Calculated properties

crystal & symmetry & theory & result \\
\hline
PdAu3F9 & Cc & r2SCAN meta-GGA & E above hull 125 meV atom⁻¹ \\
FeAl₂ & Fddd, No. 70 & r2SCAN meta-GGA & E above hull 31 meV atom⁻¹ \\
Sm₃ONSe₂ & C2/m, No. 12 & r2SCAN meta-GGA & E above hull 2 meV atom⁻¹ \\
Ba₃BiHf₂O₉ & P3̄m1, No. 164 & r2SCAN meta-GGA & E above hull 53 meV atom⁻¹; crystal binding energy relative to isolated atoms 6.16 eV/atom; ΔHf (incl. SOC) -3.012 eV/atom \\
CrFeRh₂ & Pmmm, No. 47 & r2SCAN meta-GGA & E above hull 35 meV atom⁻¹ \\
CaIn6Sn & P4/mmm & r2SCAN meta-GGA & E above hull 76 meV atom⁻¹ \\
LaCoNiAs2 & P4/nmm & r2SCAN meta-GGA & E above hull 44 meV atom⁻¹ \\
BiCoF₆ & P1̄, No. 2 & r2SCAN+U & E above hull 46 meV atom⁻¹ \\
KNiCoF₆ & C2, No. 5 & r2SCAN+U & E above hull 34 meV atom⁻¹; crystallographic density Dx 3.31 g/cm³ \\
ZnIn₄Ga & I422, No. 97 & r2SCAN meta-GGA & E above hull 59 meV atom⁻¹ \\
Ca₈ZnIn₂ & Immm, No. 71 & r2SCAN meta-GGA & E above hull 87 meV atom⁻¹; crystal binding energy relative to isolated atoms 2.33 eV/atom; DOS at EF 0.44 per eV per atom; unenhanced Sommerfeld coefficient γ 11.4 mJ/(mol K²); crystallographic density Dx 2.85 g/cm³ \\
K₃LaNp₂Te₆ & C2/m, No. 12 & r2SCAN+rVV10 & E above hull 1 meV atom⁻¹ \\